Simulation summary

Compound & Symmetry & Case & Method & Remark & Result & experimental value \\
\hline
Al4As3P & P-43m & - & GGA-PBEsol & doubtful & average high-frequency dielectric constant 9.215; average lattice thermal conductivity at 300 K 48.72 W/mK; directionally averaged lattice thermal conductivity at 300 K without isotope scattering 48.72 W/mK; zero-frequency electronic refractive index (directional average) 3.036 & - \\
rock-salt PbTe & - & biaxial ε$_{∥}$ = +1.5%, (001) plane & GGA-PBEsol & doubtful & average high-frequency dielectric constant 28.90; zero-frequency electronic refractive index (directional average) 5.376 & unstrained PbTe (Fm-3m): electronic permittivity 33 (300 K), refractive index 5.63 (long-wavelength electronic limit) \\